Formula  Symmetry  System  Theory  Remark  Result
tetragonal Sb3 Ti2 Zn1  No. 115  neutral Zn on the Sb site (ZnSb) (5-fold site), 24-atom host supercell, chemical potentials taken from the elemental phases  r²SCAN+SOC  doubtful: it includes the strain energy of another functional's geometry  formation energy 1.60 eV
Cu3PS4  P-43m  neutral P vacancy, 32-atom cell, from the pure elements  hybrid DFT (HSE06)  doubtful: it includes the strain energy of another functional's geometry  formation energy 5.44 eV
Mo2AsS2  P21/m  (010) surface, 7.9 Å film  DFT (r2SCAN)  -  work function Φ 4.54 eV
rhombohedral Cs1 I6 In2 La1  No. 146  -  DFT-PBEsol  -  elastic constant C13 8.11 GPa; elastic constant C33 10.81 GPa; elastic constant C44 3.89 GPa; ν_VRH 0.419
monoclinic Al8 Mo3  No. 12  Au-for-Al substitution (AuAl) (site 4 of 4), 1 out of 24  WC  -  mean density of states in a window of roughly ±0.4 eV centred on EF 0.347 states/eV per atom
rhombohedral Ba1 Cu1 Zn2  No. 166  (112̄0) face, thickness t = 8.5 Å  DFT-PBEsol  -  work function Φ 3.02 eV
FeSn2  I4/mcm  Ti substituting for Fe, 1 in 8  optB88-vdW  not the ground state  mean density of states in a window of roughly ±0.4 eV centred on EF 0.677 states/eV per atom; spin polarization near the Fermi level -23.97 %; net spin magnetic moment per cell 10.98 μB; maximum site-projected spin moment 1.966 μB
rhombohedral Li4 N2 Zn1  No. 166  -  DFT (LDA)  -  conduction-band effective mass 0.65 m_0
tetragonal Au1 Ba1 Mg2 Pt1  No. 107  neutral interstitial C (Cᵢ), 25 atoms/cell  DFT-PBEsol  -  mean density of states in a window of roughly ±0.4 eV centred on EF 0.412 states/eV per atom
cubic B1 Ir6 Ti2  No. 225  neutral vacancy on the Ir sublattice (VIr), 36 atoms/cell  DFT-PBEsol  -  mean density of states in a window of roughly ±0.4 eV centred on EF 0.379 states/eV per atom
AuCoF6  P-1  sheet, 1 layer  rVV10  -  magnetic moment 0.50 Bohr magnetons per atom
trigonal Al3 As5 In3 Sb1  No. 156  neutral vacancy on the As sublattice (VAs) (site 3 of 5), 36-atom host supercell, chemical potentials taken from the elemental phases  DFT-PBEsol  -  formation energy 2.49 eV
cubic Pd1 Sn2  No. 225  neutral interstitial O (Oᵢ), 24-atom cell, Pd-rich growth conditions  DFT-PBEsol  -  formation energy -0.49 eV
monoclinic Cr2 Pt4 Rh3  No. 12  (001) face, thickness t = 22.9 Å  DFT-PBEsol  not the ground state  mean density of states in a window of roughly ±0.2 eV centred on EF 1.345 states/eV per atom; spin polarization near the Fermi level 16.42 %; maximum site-projected spin moment 2.042 μB
Ti₂CF₂ MXene  -  neutral F self-interstitial (Fᵢ), 35 atoms/cell  r²SCAN+D3(BJ)  -  mean density of states in a window of roughly ±0.4 eV centred on EF 0.308 states/eV per atom
tetragonal Co2 Ir1 Pd1 Si2  No. 115  -  OFR2  -  mean density of states in a window of roughly ±0.4 eV centred on EF 0.915 states/eV per atom
monoclinic ordered ZnGeSb₀.₅As₁.₅  No. 5  -  hybrid DFT (HSE06)  -  mixing enthalpy with respect to I4̄2d ZnGeAs₂ and I4̄2d ZnGeSb₂ 16.97 meV atom⁻¹
monoclinic Au4 Cu1 Pd3  No. 12  neutral vacancy on the Au sublattice (VAu) (next to 4 Au, 3 Cu and 5 Pd), 32-atom host supercell, chemical potentials taken from the elemental phases  DFT-PBEsol  -  formation energy 1.49 eV
monoclinic N2 Se2 Sr5  No. 12  (110) face, thickness t = 9.2 Å  DFT (r2SCAN)  -  calculated min. direct gap 1.118 eV
B-Ta₂O₅  -  neutral interstitial H (Hᵢ), 28 atoms/cell  DFT-PBEsol  doubtful: the moment doesn't fit the electron count, so bands are partly filled on this k-mesh  net spin magnetic moment per cell 0.636 μB; maximum site-projected spin moment 0.061 μB
cubic CsYbBr3  Pm-3m  Cl substituting for Br, 1 in 24  DFT (r2SCAN)  -  energy of substitution -0.39 eV
tetragonal As2 Hf1 Mn1 O8  No. 119  -  PBEsol+U  not the ground state  maximum site-projected spin moment 4.680 μB
monoclinic H2 O5 V2  No. 12  (100) face, thickness t = 17.9 Å  hybrid DFT (HSE06)  -  mean density of states in a window of roughly ±0.2 eV centred on EF 0.106 states/eV per atom; spin polarization near the Fermi level 100 %; maximum site-projected spin moment 0.917 μB
trigonal Pd1 Pt1 Se1 Te3  No. 156  -  MS-B86bl  doubtful: it includes the strain energy of another functional's geometry  formation energy per atom -0.38 eV atom⁻¹